Calculated properties

LAK on r2SCAN geometries predicts that an O atom (bonded to 3 Ga; 2.07 Å from the defect) at an O vacancy (charge 0; the missing O was bonded to 3 Ga; nearest metals Ga at 2.1 Å, Ga at 2.1 Å, Ga at 2.3 Å, Ga at 3.0 Å and Ga at 3.2 Å) in amorphous Ga2O3 (remark: such values missed their lab check; a learned potential made the glass) has a quadrupole coupling C_Q of ¹⁷O of 4.41 MHz.

LAK on r2SCAN geometries predicts that an O atom (bonded to 2 In and 1 Ga; 3.34 Å from the defect) at an O vacancy holding one H (charge +1; as H on metal; the missing O was bonded to 2 In and 1 Ga; nearest metals Ga at 1.8 Å, In at 2.2 Å, In at 2.3 Å, In at 3.6 Å and Ga at 3.7 Å) in amorphous multicomponent oxide with In, Ga and Zn cations in a mole ratio of 3:2:1 (remark: such values missed their lab check; a learned potential made the glass) has a quadrupole coupling C_Q of ¹⁷O of -3.40 MHz.

r2SCAN gives an O atom (bonded to 2 In and 2 Zn; to 4 Zn without the defect; 1.55 Å from the defect) at an O vacancy with one H 4.2 Å away (charge +1; as H on metal; the missing O was bonded to 3 In and 1 Zn; the metals nearest to the vacant site are In at 2.0 Å, In at 2.3 Å, In at 2.5 Å, Zn at 2.6 Å and Zn at 2.6 Å) in amorphous In-Zn oxide (In:Zn = 1:1) (remark: such values missed their lab check; a learned potential made the glass) a quadrupole coupling C_Q of ¹⁷O of -1.91 MHz and a field-gradient asymmetry η of 0.34.

HSE06 on r2SCAN geometries gives an O atom (bonded to 3 Ga at 1.87 to 2.09 Å) in amorphous In-Ga-Zn oxide (In:Ga:Zn = 1:4:1) (defect-free, quenched sample 4) (remark: such values missed their lab check; a learned potential made the glass) a quadrupole coupling C_Q of ¹⁷O of 5.28 MHz.

LAK on r2SCAN geometries gives an O atom (bonded to 1 Ga and 3 Zn; 3.50 Å from the defect) at interstitial H (charge +1; as a hydroxyl; nearest metals Zn at 2.5 Å, Zn at 2.6 Å, In at 2.8 Å, In at 2.8 Å and In at 3.2 Å) in amorphous In-Ga-Zn oxide (In:Ga:Zn = 2:1:2) (remark: such values missed their lab check; a learned potential made the glass; includes a lasting rearrangement of the glass) a quadrupole coupling C_Q of ¹⁷O of 3.77 MHz.

LAK on r2SCAN geometries predicts that an O atom (bonded to 2 In and 2 Zn; 2.76 Å from the defect) at interstitial H (charge -1; as H on metal; nearest metals In at 1.8 Å, In at 2.1 Å, Zn at 3.0 Å, In at 3.1 Å and In at 3.4 Å) in amorphous In-Ga-Zn oxide (In:Ga:Zn = 4:1:1) (remark: such values missed their lab check; a learned potential made the glass; usually not the lowest form at this charge) has a quadrupole coupling C_Q of ¹⁷O of 0.88 MHz.

r2SCAN gives an O atom (neighbours Ga at 1.83 Å (which has 5 O), Ga at 1.92 Å (4 O), Zn at 1.99 Å (5 O); 2.48 Å from the defect) at interstitial H (charge -1; as H on metal; nearest metals Ga at 1.7 Å, Ga at 1.8 Å, Zn at 2.7 Å, Zn at 3.0 Å and Ga at 3.1 Å) in amorphous gallium-zinc oxide (2:1 Ga:Zn) (remark: such values missed their lab check; a learned potential made the glass; usually not the lowest form at this charge) a quadrupole coupling C_Q of ¹⁷O of 4.74 MHz and a field-gradient asymmetry η of 0.29.

LAK on r2SCAN geometries gives an O atom (bonded to 3 In and 1 Ga; 3.03 Å from the defect) at an O vacancy (charge +2; the missing O was bonded to 2 In and 1 Ga; nearest metals Ga at 2.2 Å, In at 2.5 Å, Ga at 2.5 Å, In at 2.9 Å and In at 3.5 Å) in amorphous indium-gallium oxide (1:2 In:Ga) (remark: such values missed their lab check; a learned potential made the glass) a quadrupole coupling C_Q of ¹⁷O of 2.25 MHz.

HSE06 on r2SCAN geometries gives an O atom (neighbours Zn at 1.93 Å (which has 4 O), Zn at 2.03 Å (4 O), Zn at 2.11 Å (4 O), In at 2.15 Å (5 O); 2.37 Å from the defect) at an O vacancy with one H 3.5 Å away (charge -1; as H on metal; the missing O was bonded to 1 In and 3 Zn; the metals nearest to the vacant site are Zn at 1.5 Å, Zn at 2.0 Å, Zn at 2.1 Å, In at 2.1 Å and In at 3.5 Å) in amorphous indium-zinc oxide (1:3 In:Zn) (remark: such values missed their lab check; a learned potential made the glass; it may ionize in a larger cell; metals trap two of the electrons, and in HSE06 such forms are almost never as stable as charge +1; the sign means little, as η is near 1) a quadrupole coupling C_Q of ¹⁷O of -2.82 MHz and a field-gradient asymmetry η of 0.98.

r2SCAN predicts that an O atom (bonded to 1 Ga and 3 Zn; 2.75 Å from the defect) at an O vacancy with one H 2.2 Å away (charge -1; as H on metal; the missing O was bonded to 1 Ga and 3 Zn; the metals nearest to the vacant site are Ga at 1.5 Å, Zn at 1.7 Å, Zn at 1.8 Å, Zn at 2.0 Å and Ga at 3.3 Å) in amorphous gallium-zinc oxide (1:1 Ga:Zn) (remark: such values missed their lab check; a learned potential made the glass; metals trap two of the electrons) has a quadrupole coupling C_Q of ¹⁷O of 2.16 MHz and a field-gradient asymmetry η of 0.55.

r2SCAN gives an O atom (bonded to 3 Ga at 1.83 to 1.88 Å) in amorphous gallium-zinc oxide (5:1 Ga:Zn) (defect-free, quenched sample 4) (remark: such values missed their lab check; a learned potential made the glass) a quadrupole coupling C_Q of ¹⁷O of 5.41 MHz and a field-gradient asymmetry η of 0.55.

HSE06 on r2SCAN geometries predicts that an O atom (bonded to 4 In; 2.79 Å from the defect) at an O vacancy (charge 0; the missing O was bonded to 4 In; nearest metals In at 1.7 Å, In at 2.0 Å, In at 2.3 Å, In at 2.7 Å and In at 3.4 Å) in non-crystalline In₂O₃ (remark: such values missed their lab check; a learned potential made the glass) has a quadrupole coupling C_Q of ¹⁷O of -1.25 MHz.

HSE06 on r2SCAN geometries predicts that an O atom (bonded to 4 In; 2.70 Å from the defect) at an O vacancy holding one H (charge -1; as H on metal; the missing O was bonded to 3 In and 1 Zn; nearest metals In at 1.8 Å, In at 2.3 Å, Zn at 2.7 Å, In at 3.7 Å and In at 3.8 Å) in amorphous indium-zinc oxide (2:1 In:Zn) (remark: such values missed their lab check; a learned potential made the glass; it may ionize in a larger cell; metals trap two of the electrons, and in HSE06 such forms are almost never as stable as charge +1) has a quadrupole coupling C_Q of ¹⁷O of 2.25 MHz.

r2SCAN predicts that an O atom (bonded to 2 In and 1 Ga; 2.37 Å from the defect) at an O vacancy holding one H (charge -1; as H on metal; the missing O was bonded to 3 In and 1 Ga; nearest metals Ga at 1.7 Å, In at 2.0 Å, In at 2.4 Å, In at 2.7 Å and In at 2.9 Å) in amorphous indium-gallium oxide (1:1 In:Ga) (remark: such values missed their lab check; a learned potential made the glass; the structure isn't a minimum in HSE06; it may ionize in a larger cell; metals trap two of the electrons, and in HSE06 such forms are almost never as stable as charge +1) has a quadrupole coupling C_Q of ¹⁷O of 5.22 MHz and a field-gradient asymmetry η of 0.38.

LAK on r2SCAN geometries gives an O atom (bonded to 1 In and 2 Ga; 3.89 Å from the defect) at an O vacancy holding one H (charge -1; as H on metal; the missing O was bonded to 2 Ga and 1 Zn; nearest metals Ga at 1.6 Å, Zn at 1.7 Å, Ga at 1.9 Å, Ga at 2.9 Å and Zn at 3.4 Å) in amorphous multicomponent oxide with In, Ga and Zn cations in a mole ratio of 1:3:2 (remark: such values missed their lab check; a learned potential made the glass; it may ionize in a larger cell; metals trap two of the electrons, and in HSE06 such forms are almost never as stable as charge +1) a quadrupole coupling C_Q of ¹⁷O of -3.43 MHz.

r2SCAN gives an O atom (bonded to 4 In at 2.13 to 2.24 Å) in amorphous multicomponent oxide with In, Ga and Zn cations in a mole ratio of 10:1:1 (defect-free, quenched sample 5) (remark: such values missed their lab check; a learned potential made the glass) a quadrupole coupling C_Q of ¹⁷O of -2.24 MHz and a field-gradient asymmetry η of 0.75.